Calculated properties

ThCoC₂ [Amm2]
functional: r2SCAN
imaginary dielectric function ε_2 (interband only) at 0.5 eV: 5.0
imaginary dielectric function ε_2 (interband only) at 0.75 eV: 6.6
imaginary dielectric function ε_2 (interband only) at 1 eV: 17
imaginary dielectric function ε_2 (interband only) at 1.25 eV: 19
imaginary dielectric function ε_2 (interband only) at 1.5 eV: 15
imaginary dielectric function ε_2 (interband only) at 2 eV: 17

K₂YbCuCl₆ [Fm3̄m]
functional: HSE06
calculated E_g (direct): 1.30 eV

Hg₃PuTe₂F₆ [C2/m]
functional: r2SCAN+rVV10
effective electron mass in the c direction: 28 mₑ

C6H34B20N2O2 [P-1]
functional: r2SCAN+rVV10
V/N: 9 A^3/atom